Calculated properties

[r2SCAN+rVV10] Al8C3N4 (space group R-3m), Si substituting for Al (next to 3 C), 3.12% Si: density of electronic states g(E) within roughly 0.4 eV on either side of the Fermi level = 0.041 states/eV per atom
[HSE06] C1 Mg1 Ni2 Ru1 (space group P4/mmm, #123) (remark: doubtful: the average over energy may be far from the value at the Fermi level itself, and can even change the other way): density of electronic states g(E) within roughly 0.4 eV on either side of the Fermi level = 0.174 states/eV per atom
[HSE06] Cu6ZnO8 (space group I4/mmm), F substituting for O, 1 in 16: density of electronic states g(E) within roughly 0.4 eV on either side of the Fermi level = 0.334 states/eV per atom
[LDA (VWN)] Co3PtPd2 (space group P3m1): density of electronic states g(E) within roughly 0.4 eV on either side of the Fermi level = 1.173 states/eV per atom, spin polarization around the Fermi energy = -57.60 %, highest spin magnetic moment among all atomic sites = 1.935 Bohr magnetons
[HSE06] Ti5Mo5Ge3Si3 (space group Cm), neutral Si vacancy (next to 1 Ge, 5 Mo and 3 Ti), 32-atom cell: density of electronic states g(E) within roughly 0.4 eV on either side of the Fermi level = 0.378 states/eV per atom
[HSE06+D3(BJ)] Sb3 Se4 (space group R-3m, #166), V_Sb^{×} center (site 1 of 2), 49-atom simulation cell: density of electronic states g(E) within roughly 0.4 eV on either side of the Fermi level = 0.268 states/eV per atom
[BEEF-vdW] Fe4 Ga1 Ge1 Sn2 (space group I4mm, #107): density of electronic states g(E) within roughly 0.4 eV on either side of the Fermi level = 0.774 states/eV per atom
[HSE06] ScTiSnN (space group P63mc): density of electronic states g(E) within roughly 0.4 eV on either side of the Fermi level = 0.391 states/eV per atom
[HSE06] Pt1 Si3 Y2 (space group Fmmm, #69), V_Pt^{×} center, 24-atom simulation cell: density of electronic states g(E) within roughly 0.4 eV on either side of the Fermi level = 0.307 states/eV per atom
[r2SCAN] A15 trimolybdenum silicide, Ni_Si center, on 1 of 8 sublattice sites: density of electronic states g(E) within roughly 0.4 eV on either side of the Fermi level = 0.470 states/eV per atom
[optPBE-vdW] Ir3 Y1 (space group C2/m, #12): density of electronic states g(E) within roughly 0.4 eV on either side of the Fermi level = 0.898 states/eV per atom
[r2SCAN] Al1 In3 N3 P1 (space group P3m1, #156), V_P^{×} center, 32-atom simulation cell: density of electronic states g(E) within roughly 0.4 eV on either side of the Fermi level = 0.120 states/eV per atom
[SOGGA] C2 Hf4 N3 Ti1 (space group Immm, #71), Cl_C center, on 1 of 6 sublattice sites: density of electronic states g(E) within roughly 0.4 eV on either side of the Fermi level = 0.334 states/eV per atom
[r2SCAN] MnFePd3Ni3 (space group P4mm), neutral Ni-on-Mn antisite, 32-atom cell: density of electronic states g(E) within roughly 0.4 eV on either side of the Fermi level = 0.654 states/eV per atom, spin polarization around the Fermi energy = -54.76 %, M_tot per cell = 38.04 Bohr magnetons, highest spin magnetic moment among all atomic sites = 4.069 Bohr magnetons
[OFR2] Mo1 Nb1 Ta1 W1 (space group F-43m, #216), V_Mo^{×} center, 32-atom simulation cell: density of electronic states g(E) within roughly 0.4 eV on either side of the Fermi level = 0.789 states/eV per atom
[PBEsol] LaCu2SnSb (space group Cmme): density of electronic states g(E) within roughly 0.4 eV on either side of the Fermi level = 0.225 states/eV per atom
[HSE06] Si3 Y1 (space group I4/mmm, #139), Sc_Y center (17-fold site), on 1 of 8 sublattice sites: density of electronic states g(E) within roughly 0.4 eV on either side of the Fermi level = 0.307 states/eV per atom
[AM05] purple plague (AuAl2) (space group Fm-3m), Hg substituting for Al, 1 in 16: density of electronic states g(E) within roughly 0.4 eV on either side of the Fermi level = 0.298 states/eV per atom
[r2SCAN] Cr1 Fe2 Mn5 (space group I4/mmm, #139), V_Cr^{×} center, 32-atom simulation cell (remark: doubtful: the cell may not be fully relaxed): density of electronic states g(E) within roughly 0.4 eV on either side of the Fermi level = 0.737 states/eV per atom
[PBEsol] rhombohedral Sb (space group R-3m): density of electronic states g(E) within roughly 0.4 eV on either side of the Fermi level = 0.209 states/eV per atom
[HISS] Ca2Au4AgGa3 (space group P-4m2): density of electronic states g(E) within roughly 0.4 eV on either side of the Fermi level = 0.322 states/eV per atom
[r2SCAN] Ba2 Cu1 P1 Pd6 (space group R-3m, #166), Zn_Cu center, on 1 of 4 sublattice sites: density of electronic states g(E) within roughly 0.4 eV on either side of the Fermi level = 0.422 states/eV per atom
[PBEsol] C15 TaV2 (space group Fd-3m, #227), Au_V center, on 1 of 16 sublattice sites: density of electronic states g(E) within roughly 0.4 eV on either side of the Fermi level = 0.775 states/eV per atom
[r2SCAN] Ag1 Cu1 Pt2 Sc4 (space group R-3m, #166), Cu_Ag^{×} center, 32-atom simulation cell: density of electronic states g(E) within roughly 0.4 eV on either side of the Fermi level = 0.621 states/eV per atom
[PBEsol] Pd1 Rh1 Y2 (space group P4/mmm, #123), V_Y^{×} center, 32-atom simulation cell: density of electronic states g(E) within roughly 0.4 eV on either side of the Fermi level = 0.534 states/eV per atom
[LDA (VWN)] Ag2 Cu5 Ni1 (space group Pmmm, #47): density of electronic states g(E) within roughly 0.4 eV on either side of the Fermi level = 0.442 states/eV per atom
[PBEsol] Hf3CrAl2C2 (space group P3m1), Si substituting for C (next to 3 Cr and 3 Hf), 1 in 8: density of electronic states g(E) within roughly 0.4 eV on either side of the Fermi level = 0.475 states/eV per atom, spin polarization around the Fermi energy = 4.28 %, M_tot per cell = 1.504 Bohr magnetons, highest spin magnetic moment among all atomic sites = 0.388 Bohr magnetons
[r2SCAN+rVV10] Ni4 Pd1 Ti1 (space group F-43m, #216), V_Pd^{×} center, 24-atom simulation cell: density of electronic states g(E) within roughly 0.4 eV on either side of the Fermi level = 0.956 states/eV per atom
[LDA] La4 Se5 Y1 (space group I4/mmm, #139), Te_Se center (next to 6 La), on 1 of 25 sublattice sites: density of electronic states g(E) within roughly 0.4 eV on either side of the Fermi level = 0.514 states/eV per atom
[BEEF-vdW] Pt2 S1 Se3 (space group Cm, #8): density of electronic states g(E) within roughly 0.4 eV on either side of the Fermi level = 0.191 states/eV per atom
[HSE06] Mo4 Nb3 (space group R-3, #148), Ta_Nb center, doped with 16.7% tantalum: density of electronic states g(E) within roughly 0.4 eV on either side of the Fermi level = 0.517 states/eV per atom
[HSE06] Si8 Ti7 V1 (space group Pmmm, #47), Mn_Ti center (site 5 of 5), on 1 of 14 sublattice sites: density of electronic states g(E) within roughly 0.4 eV on either side of the Fermi level = 0.403 states/eV per atom, spin polarization around the Fermi energy = -1.61 %, M_tot per cell = 4.054 Bohr magnetons, highest spin magnetic moment among all atomic sites = 3.824 Bohr magnetons